DFT results

crystal & theory & Fermi energy at 300 K [eV] & acceptor ionisation energy [eV] \\
\hline
GaN containing 10^19 Mg atoms/cm³, grown at 750 °C and anion richness 0.7 (0 = anion-poor, 1 = anion-rich) & r²SCAN & 0.130 & 0.218 \\